Simulation summary

| crystal | space group | system | method | remark | result |
|---|---|---|---|---|---|
| polar orthorhombic (Pca21) ZrO2 with Y on 3.12% of the cation sites and Nb on 3.12% of the cation sites | - | stress-free, one quasi-random Zr30YNbO64 cell, single domain, axis 1 the long one and 3 along the polarization as counted from fluorite | HSE06 | not checked against measurements | piezoelectric constant e33 -1.47 C/m²; piezoelectric constant e31 -2.25 C/m²; piezoelectric constant e32 -1.86 C/m²; piezoelectric constant e15 -0.35 C/m²; piezoelectric constant e24 0.67 C/m² |
| conversion of adsorbed CHCH(O)CHC and adsorbed oxygen into adsorbed CCHCH(C)O and adsorbed OH on Ru(0001) | - | - | harmonic transition-state theory on r²SCAN+rVV10//rev-vdW-DF2 | the same calculation in rev-vdW-DF2 missed its lab check on barriers | log10 of the forward rate constant in s⁻¹ (200 °C, per site at unit coverages) -3.6; log10 of the forward rate constant in s⁻¹ (300 °C, per site at unit coverages) -0.6; log10 of the forward rate constant in s⁻¹ (400 °C, per site at unit coverages) 1.5; log10 of the backward rate constant in s⁻¹ (300 °C, per site at unit coverages) 3.0 |
| aqueous cleavage of the Sn-O bond of Sn(CH3)(OH)2-OSn(OH)2CH3 (a cluster model of a tin-oxo resist) by H2O2 (keeping its O-O bond) | - | 3 further explicit waters, etchant at 1 mol/L, a path on which the metal first binds the new group | ωB97M-V/SMD//B3LYP-D4 | this method missed its lab check; includes the metal's uptake of water; the metal may hold too few waters; forms with a further bridge, which can be much lower, were left out | Gibbs energy of the product complex relative to the separated reactants (25 °C) 7.3 kJ/mol |
| the transition state in the aqueous cleavage of the Si-O bond of Si(CH3)3-OSi(OH)3 (a cluster model of a silylated oxide or low-k film) by HF with H3O⁺ | - | 3 further explicit waters, etchant at 1 mol/L, its parts already together, direct path with no adduct; at this point: Si-F forms, Si-O breaks and 3 H transfers | ωB97M-V/SMD//B3LYP-D4 | - | Si-O Wiberg bond order (bond to the leaving group) 0.40; intrinsic atomic orbital charge on the central Si 1.52 e; intrinsic atomic orbital charge on the leaving O -0.86 e; Si-F Wiberg bond order (forming bond) 0.21 |
| amorphous gallium zinc oxide with an atomic Ga:Zn ratio of 1:2 | - | Zn atom (bonded to 4 O at 1.92 to 2.05 Å) (the higher in coupling of 2 such), defect-free, quenched sample 2 | r²SCAN with semicore states | such values missed their lab check; a learned potential made the glass | quadrupole coupling C_Q of ⁶⁷Zn 9.5 MHz |
| the transition state for diffusion of O into the Ni/Si-terminated NiSi(111) surface | - | axes b < a < c, the most weakly bound atom of an adsorbed layer of 10.4 O atoms/nm² (8 per cell), with the others left on the surface, between its most stable site on the surface and that up to 2.15 Å deep | rev-vdW-DF2 | the layer reconstructs the surface, and other reconstructions may be lower; the saddle leads to a state with another adatom moved | vibrational frequency of O in the fixed host (lower of two modes across the path) 355 cm⁻¹; vibrational frequency of O in the fixed host (higher of two modes across the path) 656 cm⁻¹ |
| cubic aluminum antimonide | - | Si_Al | r²SCAN+rVV10 | this charge state isn't settled | Bader charge of the Si atom (defect charge +1) 0.21 e; Bader charge of the Si atom (defect charge -1) 0.10 e |
| bare C54-TiSi2(001) | - | reaction MoCp2H2 → C10H11Mo* + H* (by C-H scission, with further changes of bonds; MoCp2H2 = bis(cyclopentadienyl)dihydridomolybdenum), 1.57 nm² cell | r²SCAN+rVV10 | the slab has a lower form | C-H distance at the transition state (a bond that the reaction breaks) 1.56 Å; lower bound on the transition state's imaginary frequency 957 cm-1 |
| the gas-phase reaction SnH2I2 → SnHI2 + H | - | - | PBE0-D3(BJ) | - | Sn-H distance to the leaving ligand in the reactant 1.702 Å; total Wiberg-Mayer bond order to the leaving ligand 0.90; relaxed force constant of the bond that breaks 224 N/m; Bader charge on the leaving ligand in the reactant -0.30 e; electronic dissociation energy to unrelaxed fragments 290 kJ/mol |
| electron-induced dipolar dissociation of gaseous IrBr(CO)₃ into Br⁻ and Ir(CO)₃⁺ | - | - | ωB97M-V//ωB97X-D3(BJ) | not checked against measurements | thermochemical threshold energy at 0 K 7.79 eV |
| bis(1,4-di-tert-butyl-1,4-diazabutadiene)cobalt adsorbed on hydroxylated α-Al2O3(0001), with 15.3 bridging OH per nm² | - | coverage 0.73 per nm², intact | ωB97M-V//r²SCAN+rVV10 | not checked against measurements | adsorption energy (negative if bound) -1.25 eV |
| Σ = 9 (11 11 1̄)_1/(1̄1̄1)_2 asymmetrical tilt boundary about [11̄0] in f.c.c. aluminum | - | - | RPBE | not checked against measurements | work of separation 1.19 J/m² |
| F substitutional at the Se site of freestanding single-layer 1T-SnSe₂ | - | - | rev-vdW-DF2 | depends on the cell's size; not checked against measurements | formation energy when neutral (from F2 gas and solid Se) -2.66 eV |
| hydrogen-passivated Si₀.₅Ge₀.₅(100)-(2×1) surface with a single H on every dimer atom | - | reaction Ge-H* + SiH2Cl2 → Ge-Cl* + SiH3Cl, 1.22 nm² cell | HSE06-D3(BJ)//r²SCAN+rVV10 | r2SCAN+rVV10 missed its lab check on barriers; one random arrangement of the alloy | activation barrier (from the adsorbed state) 1.35 eV; transition-state energy (relative to the separated reactants) 0.90 eV |
| ordered Hf₀.₅Zr₀.₅O₂ | Pc, monoclinic | V_O-V_Zr associate, polar orthorhombic phase, Hf and Zr in alternate (001) planes, charge -3, spin 1/2, on the O site with 1 Hf and 2 Zr at a mean 2.11 Å, about C1 symmetry, nucleus: Zr with 6 O at 2.00 to 2.28 Å, with the most spin | r²SCAN on HSE06 geometries | the isotropic part is numerically unsure by about 3 MHz; the isotropic part lacks core polarization; in a test radical the isotropic part was over 25% off the all-electron value | isotropic ⁹¹Zr hyperfine coupling a -75.2 MHz |
| H on O's site in a stack of monoclinic ZrO2(010) between TiN(001) electrodes | - | 1.8 Å from the electrode's outer plane at interface 1, at a site bonded to 1 Ti + 2 Zr, 9.2×10¹³ per cm² | HSE06 | one site in one model; only its sign was checked against measurements | shift of the electron barrier (positive if the effective work function rises) -0.09 eV |
| gas-phase dissociative ionization e⁻ + Mo(EtCp)(CO)2(NO) → Mo(EtCp)(CO)(NO)⁺ + CO + 2 e⁻ | - | - | PBE0-D3(BJ)//ωB97X-D3(BJ) | not checked against measurements; the double hybrid and the other functionals disagree | thermochemical threshold energy at 0 K 9.05 eV |
| amorphous indium gallium zinc oxide with an atomic ratio of In:Ga:Zn = 4:1:1 | - | O atom (bonded to 2 In and 1 Ga; to 3 In and 1 Ga without the defect; 2.80 Å from the defect) at an O vacancy holding two H (charge 0; as two H on metals; the missing O was bonded to 2 In, 1 Ga and 1 Zn; nearest metals Ga at 2.0 Å, In at 2.4 Å, Zn at 2.4 Å, In at 2.5 Å and In at 3.2 Å) | HSE06 on r²SCAN geometries | such values missed their lab check; a learned potential made the glass | quadrupole coupling C_Q of ¹⁷O 4.97 MHz |
| one Zn atom on free-standing graphene with a divacancy | - | - | RPBE on r²SCAN+rVV10 geometries | the same calculation in r2SCAN+rVV10 missed its lab check | binding energy (at its deepest site, against the free atom, positive if bound) 1.39 eV; energy relative to the free atom (at the transition state for passing through) 1.10 eV; energy relative to an adatom on the pristine sheet (at its deepest site) -1.49 eV; energy relative to an adatom on the pristine sheet (at the transition state for passing through) 1.00 eV |
| β-Si₃N₄(0001) functionalized with NH₂ at 6.0/nm² and NH at 6.0/nm² | - | band of the antisymmetric N-H stretch of weakly hydrogen-bonded NH2 bonded to Si (5 modes per cell) at the reacting site after the step N-H* + MoCl5 → N-MoCl4* + HCl, 1.5 nm² cell | rev-vdW-DF2 | the product may have lower forms | mean length of the stretching bonds 1.020 Å |
| Si_C near the interface of SiO₂ with the polar (0001) and (000-1) faces of 4H-SiC | - | 3.8 Å into the 4H-SiC from interface 1, the Si face, (0001), of 4H-SiC against SiO2, at a site bonded to 4 Si | TASK | one site in one model; the same calculation in HSE06 missed its lab check | transition level above valence band of 4H-SiC (+1/0) 0.03 eV |
| copper | Fm3̄m, cubic | {100}-microfaceted close-packed step (A step) on the (111) surface, unreconstructed, one layer high, from the vicinal (335) surface with terraces 8.0 Å wide | PBEsol | - | lowering of the step energy by relaxation (per period) 44 meV; number of missing neighbours per period (within 3.03 Å, beyond the terraces') 2; step period 2.52 Å; step height 2.06 Å |
| La5Ni2Al3 | Cmcm | r2SCAN structure, axes b < c < a | HSE06 + Boltzmann transport with a constant mean free path | not checked against measurements | transverse orbital magnetoresistance Δρ/ρ (averaged over three axes, with field times mean free path at 100 T nm) 3.9 %; transverse orbital magnetoresistance Δρ/ρ (averaged over three axes, with field times mean free path at 1000 T nm) 84 %; longitudinal orbital magnetoresistance Δρ/ρ (averaged over three axes, with field times mean free path at 100 T nm) 1.9 %; longitudinal orbital magnetoresistance Δρ/ρ (averaged over three axes, with field times mean free path at 1000 T nm) 30 % |
| amorphous indium gallium zinc oxide with an atomic ratio of In:Ga:Zn = 4:2:3 | - | O atom (of those within 4 Å) whose 1s level changes most at an O vacancy (charge +2) | HSE06 ΔSCF on r²SCAN geometries | not checked against measurements; a learned potential made the glass; without the cell's charged background, about 0.2 eV higher per unit of positive charge; some sites aren't minima in HSE06; some sites include a lasting rearrangement of the glass | core-level O 1s binding-energy shift (relative to its element's mean in the defect-free film, mean over 21 sites) 0.49 eV; core-level O 1s binding-energy shift (relative to its element's mean in the defect-free film, lowest of 21 sites) -1.03 eV; core-level O 1s binding-energy shift (relative to its element's mean in the defect-free film, highest of 21 sites) 1.54 eV; core-level O 1s binding-energy shift (relative to its element's mean in the defect-free film, mean over the 3 sites where it's bonded to 2 In, 1 Ga and 1 Zn) 0.84 eV; core-level O 1s binding-energy shift (relative to its element's mean in the defect-free film, mean over the 3 sites where it's bonded to 3 In and 1 Zn) 0.15 eV |